the exchange reaction RhF$_{6}$(g) + Ga(CH$_{3}$)$_{3}$(g) → Rh(CH$_{3}$)F$_{5}$(g) + Ga(CH$_{3}$)$_{2}$F(g) was studied in ωB97X-D3(BJ) (remark: a species has a lower, rearranged form; a species is a high-lying quartet, not what would really form), where its reaction entropy at 298 K and 1 bar equals 42.2 J/(mol K) and its zero-point contribution to the reaction enthalpy equals 0.1 kJ/mol.
Within r2SCAN+rVV10, the etch reaction LaCl3(s) + 2 PEt3(g) → LaCl3(PEt3)2(g) of LaCl$_{3}$ (bulk) (P63/m) is found to have an overall reaction energy per atom removed of 1.13 eV.
A freestanding [0001]-oriented nanowire, 2.05 nm in diameter, of MoP (P$\bar{6}$m2) (wire stoichiometry Mo$_{37}$P$_{36}$, 73 atoms in the 1D unit cell) was studied in r2SCAN (remark: magnetic here, unlike the bulk, perhaps spuriously; functionals differ widely on its moments; its moments gain little, and may vanish with more k-points), where its density of states at the Fermi level equals 0.509 states/(eV atom).
an extra Au atom in amorphous HfSiO4 (charge 0, mean over cells' lowest sites) was studied in r2SCAN+rVV10 on r2SCAN geometries (remark: not checked against measurements; a learned potential made the glass), where its solution energy (against bulk Au) equals 2.40 eV and its solution energy (against a free Au atom) equals -1.42 eV.
Within r2SCAN, Ti diffusion in bulk fcc Al (remark: this method missed its lab check) is found to have an activation energy including any defect formation of 2.32 eV.
the step SiBr$_{3}$CH$_{3}$* → SiBr$_{3}$* + CH$_{3}$* on the tetragonal polymorph of MoSi$_{2}$, (110) facet, Mo/Si-terminated was studied in rev-vdW-DF2 (remark: not checked against measurements), where its reaction energy (each species adsorbed separately) equals 0.46 eV.
Within PBEsol on r2SCAN+rVV10 geometries, a vacuum-separated HfO$_{2}$ (001) slab containing 6 cation planes and constructed from the non-centrosymmetric orthorhombic structure (space group Pca2_1) (c-axis polarization, (1×2) surface cell, passivated with 2 OH⁻ at the positive polar face and 2 H⁺ at the negative polar face, 1 Ta on Hf sites plus 1 N on O sites in a 52 Å² cell, dopants in the top cation layer at the negative polar face) (remark: not checked against measurements; sensitive to the arrangement of H) is found to have a change on doping in the vacuum-level step (polarization's positive face minus polarization's negative face) of -1.12 eV.
wurtzite Al0.75Sc0.25N with As on 8.33% of the anion sites (stress-free, one quasi-random Al36Sc12N44As4 cell, uniform polarization reversal through the layered hexagonal structure) was studied in PBEsol (remark: not checked against measurements), where its switching barrier equals 191.5 meV per formula unit, its energy of the reversed state relative to the start, with the dopants left in place equals 30.7 meV per formula unit and its spontaneous polarization (half the charge switched along c) equals 102.8 μC/cm².
Within DD-r2SCAN, a vacancy–Al defect pair (VO–AlHf) in m-HfO$_{2}$ (4-coordinate O site, mean O–Hf bond length 2.20 Å, spin-only moments 0 μB (charge -1) and 1 μB (charge -2)) (remark: the pair isn't bound at some charges) is found to have a transition level above valence band (-1/-2) of 6.11 eV and a transition level below conduction band (-1/-2) of 0.47 eV.
Within HSE06, the polar Pca2₁ phase of HfO$_{2}$ with 3.12 cat.% Ca and 6.25 cat.% Ta (σ = 0, Hf$_{29}$Ta$_{2}$CaO$_{64}$ SQS (one configuration), monodomain, direction 1 = longest axis, direction 3 = +P defined from the fluorite structure) (remark: not checked against measurements) is found to have an elastic constant C11 of 364 GPa, an elastic constant C22 of 412 GPa, an elastic constant C33 of 404 GPa, an elastic constant C23 of 131 GPa, an elastic constant C13 of 103 GPa and an elastic constant C12 of 139 GPa.
A H–C defect pair (H$_\text{i}$–C$_\text{O}$) in ZrHfO$_{4}$ (Pc) (1Hf+2Zr-coordinated O site (mean 2.11 Å), net spin polarization 0 μB in the +3 charge state and 1 μB in the +2 charge state, +2 state taken in its metastable configuration) was studied in r2SCAN (remark: it has rearranged away from the named sites; one charge is never the lowest (negative U); such values missed their lab check), where its relaxation energy (charge +3, from the geometry of charge +2) equals 2.29 eV, its Huang Rhys factor (charge +3, from the geometry of charge +2) equals 35, its effective phonon energy (charge +3, along the +3/+2 configuration coordinate) equals 64 meV and its effective phonon energy (charge +2, along the +3/+2 configuration coordinate) equals 42 meV.
Within ωB97M-V/C-PCM//B3LYP-D4, the oxidative attack of H$_{2}$O$_{2}$ on the Si–Ge bond of the SiH$_{2}$(GeH$_{3}$)–GeH$_{3}$ cluster model of SiGe in water (stepwise oxidation mechanism, 6 additional explicit waters, etchant concentration 1 mol/L) (remark: this method missed its lab check; a structure keeps a stray imaginary mode) is found to have a Gibbs energy of the product complex relative to the separated reactants (25 °C) of -380.0 kJ/mol.